First-principles data

With r2SCAN meta-GGA, we obtain for an O atom (bonded to 1 In and 2 Ga; 3.28 Å from the defect) at interstitial H (charge +1; as a hydroxyl; nearest metals Zn at 2.3 Å, Zn at 2.4 Å, Ga at 2.5 Å, Ga at 2.8 Å and In at 3.2 Å) in amorphous InGaZnO4 generated with a cooling rate of 270 K/ps (remark: such values missed their lab check; a learned potential made the glass) a ¹⁷O quadrupole coupling constant (C_Q) of 5.47 MHz and an electric field gradient asymmetry parameter of 0.37.